## Cu solute atom at the [11̄0]-axis Σ3 symmetric tilt CSL boundary on the (111) plane of bcc Mo, one solute atom per 0.69 nm²
PBEsol results
remark: only its sign in r2SCAN was checked against measurements
Rice-Wang strengthening energy per solute atom (positive = strengthening, negative = embrittling), solute left at its as-cleaved site: -0.22 eV

## Mo at the fcc Cu Σ5 (210)[001] symmetric tilt GB, one solute atom per 0.86 nm²
RPBE results
remark: only its sign in r2SCAN was checked against measurements
effect of solute on work of separation, per solute atom, Rice-Wang (positive = cohesion-enhancing, negative = embrittling), ground-state solute site on either fracture surface: -0.18 eV

## Mn at the Σ5 (001) twist grain boundary in fcc Ir, one solute atom per 0.74 nm²
PBEsol results
remark: only its sign in r2SCAN was checked against measurements
Rice-Wang strengthening energy per solute atom (positive = strengthening, negative = embrittling), solute left at its as-cleaved site: -0.02 eV

## Sn at the coincidence interface of Cu(111) with Ta-terminated trigonal Ta2N(0001), one solute atom per 0.72 nm², matched at 13:9 surface cells, rotated by 13.9°, Ta2N strained by -1.2% and -1.2%
r2SCAN results
remark: this method missed its lab check; an idealized interface, with no sites tried inside the Ta2N; the conductor would break within itself first
effect of solute on work of separation, per solute atom, Rice-Wang (positive = cohesion-enhancing, negative = embrittling), Ta₂N-side fracture surface carrying the solute: -1.35 eV
ΔW_sep (solute on the Ta₂N fracture surface): -0.30 J/m2